Simulation summary

crystal, space group, case, theory, remark, result
perovskite CaTiO3 with 1 Bi for Ca and 1 Li for Ca in 8 formula units, -, "lowest arrangement found, stress-free, space group Pm, pseudocubic axes a ≤ b ≤ c", r2SCAN+rVV10, "not checked against measurements; the perovskite cell's tilts and polarity may come from its cation order; the cell is polar, so this may be a frozen ferroelectric's response; includes local shifts around the defects", ionic polarization calculated from formal charges 23.1 μC/cm²
cubic In2O3, -, "N_i, charge +2, spin 1/2, about C1 symmetry, nucleus: In with 6 O at 2.10 to 2.27 Å, 2.85 Å from the atom with the most spin", PBEsol on HSE06 geometries, the isotropic part lacks core polarization, isotropic hyperfine coupling constant a_iso for ¹¹⁵In 107 MHz; ¹¹⁵In dipolar hyperfine coupling T (A∥ = A_iso + 2T) 3.39 MHz
"Y,V co-doped antipolar orthorhombic Pbca HfO2 with 3.12% Y and 3.12% V on the cation sites", -, "fully relaxed, single Hf30YVO64 SQS", r2SCAN+rVV10, -, ECN of O 3.4; mean bond length at O sites 2.122 Å
NbN, #187, "Cl_i, ground-state site, kick-out geometry with Cl on the N site, Cl neighbors: 6 Nb and 9 N, matrix N shifted off-lattice, Cl source: HCl, by-product: H2", r2SCAN+rVV10 on rescaled r2SCAN geometries, "not checked against measurements; the small cell strains the interstitial, raising its energy", E_sol (no ZPE) 8.93 eV; solution energy including r2SCAN zero-point energy 8.96 eV